Task: estimate the HISS + transition-state theory with a kT/h prefactor result for a near-interface Si dangling bond with three Si back-bonds at Al2O3/Si(001) (0.9 Å into the Si from interface 1, the upper (001) face of Si against Al2O3, total charge 0, reaction: Si-H + H2O → Si-OH + H2) (remark: one path at one site in one model; a route with other bond changes is lower; an end point may not be fully relaxed; more than one step, with one saddle converged; not checked against measurements).
Answer: log10 of the zero-point-energy-corrected forward reaction frequency in Hz (s⁻¹) at 125 °C 5.3 and log10 of the zero-point-energy-corrected forward reaction frequency in Hz (s⁻¹) at 400 °C 8.7

Q: What does r²SCAN + transition-state theory with a kT/h prefactor give for a N3≡Ga• dangling bond near the Si3N4/GaN polar-face interfaces (0.6 Å into the GaN from interface 1, the Ga face, (0001), of GaN against Si3N4, total charge 0, reaction: Ga-H + H′2 → Ga-H′ + HH′) (remark: one path at one site in one model; the H2 is bound to the site; not checked against measurements)?
A: The log10 of the zero-point-energy-corrected forward reaction frequency in Hz (s⁻¹) at 125 °C is 3.5 and the log10 of the zero-point-energy-corrected forward reaction frequency in Hz (s⁻¹) at 400 °C is 7.6.

Task: estimate the HSE06 + transition-state theory with a kT/h prefactor result for a Si dangling bond (backed by three Si) near the interface of Si2N2O on Si(001) (1.0 Å into the Si from interface 2, total charge 0, reaction: Si-H + HF → Si-F + H2) (remark: one path at one site in one model; the bonds that change differ from those named; not checked against measurements).
Answer: log10 of the zero-point-energy-corrected forward reaction frequency in Hz (s⁻¹) at 125 °C -6.3, log10 of the zero-point-energy-corrected forward reaction frequency in Hz (s⁻¹) at 400 °C 1.8, common logarithm of the zero-point-corrected back-reaction rate in s⁻¹ at 125 °C -13.3 and common logarithm of the zero-point-corrected back-reaction rate in s⁻¹ at 400 °C -2.4

Task: estimate the HSE06 + transition-state theory with a kT/h prefactor result for a C₃-back-bonded Si dangling bond near the polar-face interfaces of nitrided SiO2 with 4H-SiC (0.7 Å into the 4H-SiC from interface 1, the Si face, (0001), of 4H-SiC against nitrided SiO2, total charge 0, reaction: Si-H → bare Si + H in a nearby bond) (remark: one path at one site in one model; the bonds that change differ from those named; this method missed its lab check).
Answer: log10 of the zero-point-energy-corrected forward reaction frequency in Hz (s⁻¹) at 125 °C -42.5, log10 of the zero-point-energy-corrected forward reaction frequency in Hz (s⁻¹) at 400 °C -19.6, common logarithm of the zero-point-corrected back-reaction rate in s⁻¹ at 125 °C 8.0 and common logarithm of the zero-point-corrected back-reaction rate in s⁻¹ at 400 °C 10.3

Task: estimate the HISS + transition-state theory with a kT/h prefactor result for a regular Si-Si bond near the interface of SiO2 on Si(001) (model 2) (1.9 Å into the Si from interface 1, total charge 0, reaction: Si-Si + H2O → Si-OH + H-Si) (remark: one path at one site in one model; not checked against measurements).
Answer: log10 of the zero-point-energy-corrected forward reaction frequency in Hz (s⁻¹) at 125 °C -10.0, log10 of the zero-point-energy-corrected forward reaction frequency in Hz (s⁻¹) at 400 °C -0.4, common logarithm of the zero-point-corrected back-reaction rate in s⁻¹ at 125 °C -18.2 and common logarithm of the zero-point-corrected back-reaction rate in s⁻¹ at 400 °C -5.3

Task: estimate the r²SCAN+rVV10 + transition-state theory with a kT/h prefactor result for a regular Hf-O bond near the interface of amorphous HfO2 on monolayer WS2 (2.2 Å into the amorphous HfO2 from interface 1, total charge 0, reaction: Hf-O + H2 → Hf-H + H-O) (remark: one path at one site in one model; not checked against measurements).
Answer: log10 of the zero-point-energy-corrected forward reaction frequency in Hz (s⁻¹) at 125 °C 6.0 and log10 of the zero-point-energy-corrected forward reaction frequency in Hz (s⁻¹) at 400 °C 9.1

Q: What does r²SCAN + transition-state theory with a kT/h prefactor give for •Si≡(Ge,O,Si) dangling bond near the interface of the HfO2/SiO2/Si0.75Ge0.25(001) stack with the Si0.75Ge0.25 strained to Si (0.6 Å into the Si0.75Ge0.25 from interface 1, the upper (001) face of Si0.75Ge0.25 against SiO2, total charge 0, reaction: Si-F + H2O → Si-OH + HF) (remark: one path at one site in one model; more than one step, with one saddle converged; not checked against measurements)?
A: The log10 of the zero-point-energy-corrected forward reaction frequency in Hz (s⁻¹) at 125 °C is -27.8, the log10 of the zero-point-energy-corrected forward reaction frequency in Hz (s⁻¹) at 400 °C is -10.9, the common logarithm of the zero-point-corrected back-reaction rate in s⁻¹ at 125 °C is -4.3 and the common logarithm of the zero-point-corrected back-reaction rate in s⁻¹ at 400 °C is 3.0.

Q: What does HISS + transition-state theory with a kT/h prefactor give for an S vacancy near the interface of amorphous Al2O3 on one-layer MoS2 (1.5 Å into the monolayer MoS2 from interface 1, total charge 0, reaction: the S vacancy + H2 → 2 H on its cations) (remark: one path at one site in one model; a lower spin state wasn't relaxed; not checked against measurements)?
A: The log10 of the zero-point-energy-corrected forward reaction frequency in Hz (s⁻¹) at 125 °C is 7.8, the log10 of the zero-point-energy-corrected forward reaction frequency in Hz (s⁻¹) at 400 °C is 10.1, the common logarithm of the zero-point-corrected back-reaction rate in s⁻¹ at 125 °C is 1.7 and the common logarithm of the zero-point-corrected back-reaction rate in s⁻¹ at 400 °C is 6.5.

Q: What does r²SCAN + transition-state theory with a kT/h prefactor give for a threefold-coordinated As with a dangling bond (bonded to one Al, one Ga and one In) near the interface of Al2O3 on As-terminated (001) In0.5Ga0.5As (1.0 Å into the In0.5Ga0.5As from interface 2, the lower As-terminated (001) face of In0.5Ga0.5As against Al2O3, total charge 0, reaction: As-H → bare As + H in a nearby bond) (remark: one path at one site in one model; the bonds that change differ from those named; not checked against measurements)?
A: The log10 of the zero-point-energy-corrected forward reaction frequency in Hz (s⁻¹) at 125 °C is -2.6 and the log10 of the zero-point-energy-corrected forward reaction frequency in Hz (s⁻¹) at 400 °C is 4.0.

Task: estimate the RPBE + transition-state theory with a kT/h prefactor result for a N3≡Si• dangling bond near the Si3N4/Al0.25Ga0.75N polar-face interfaces (5.1 Å into the amorphous Si3N4 from interface 2, the N face, (000-1), of Al0.25Ga0.75N against Si3N4, total charge 0, reaction: Si-H + HF → Si-F + H2) (remark: one path at one site in one model; not checked against measurements).
Answer: log10 of the zero-point-energy-corrected forward reaction frequency in Hz (s⁻¹) at 125 °C -5.3, log10 of the zero-point-energy-corrected forward reaction frequency in Hz (s⁻¹) at 400 °C 2.3, common logarithm of the zero-point-corrected back-reaction rate in s⁻¹ at 125 °C 6.6 and common logarithm of the zero-point-corrected back-reaction rate in s⁻¹ at 400 °C 9.4

Task: estimate the HISS + transition-state theory with a kT/h prefactor result for near-interface regular Hf–O bond, a-HfO2 on a-InGaZn4O7 (1.7 Å into the amorphous HfO2 from interface 2, total charge 0, reaction: Hf-O + H2 → Hf-H + H-O) (remark: one path at one site in one model; not checked against measurements).
Answer: log10 of the zero-point-energy-corrected forward reaction frequency in Hz (s⁻¹) at 125 °C 8.5, log10 of the zero-point-energy-corrected forward reaction frequency in Hz (s⁻¹) at 400 °C 10.5, common logarithm of the zero-point-corrected back-reaction rate in s⁻¹ at 125 °C 5.4 and common logarithm of the zero-point-corrected back-reaction rate in s⁻¹ at 400 °C 8.7

Task: estimate the r²SCAN+rVV10 + transition-state theory with a kT/h prefactor result for an O vacancy near the interface of amorphous SiO2 on β-Ga2O3(-201) (1.0 Å into the β-Ga2O3 from interface 1, total charge 0, reaction: the O vacancy + H2 → 2 H on its cations) (remark: one path at one site in one model; not checked against measurements).
Answer: log10 of the zero-point-energy-corrected forward reaction frequency in Hz (s⁻¹) at 125 °C -8.9, log10 of the zero-point-energy-corrected forward reaction frequency in Hz (s⁻¹) at 400 °C 0.3, common logarithm of the zero-point-corrected back-reaction rate in s⁻¹ at 125 °C -10.4 and common logarithm of the zero-point-corrected back-reaction rate in s⁻¹ at 400 °C -0.7